DFT results

According to PBE+D3(BJ), monoclinic Mo₂Se₈TaW (Cm) has a computed energy band gap of 0.0 eV. At the DFT (PBE) level, Ga3PAs2 (I-4m2) shows an elastic constant C13 of 44.89 GPa, an elastic constant C33 of 107.0 GPa, an elastic constant C44 of 54.96 GPa, a Hill-averaged Poisson ratio of 0.227, a calculated Vickers hardness (empirical relation) of 6.636 GPa and a polycrystalline longitudinal sound velocity of 5.116 km s⁻¹. According to r2SCAN meta-GGA, monoclinic Hf₅Sr (P2/m) has an average volume per atom of 25 Å³ per atom. According to r2SCAN meta-GGA, monoclinic GeNi₃RuSi₃ (Pm) has an electronic density of states near the Fermi level (within about 0.2 eV) of 0.209 states/eV per atom.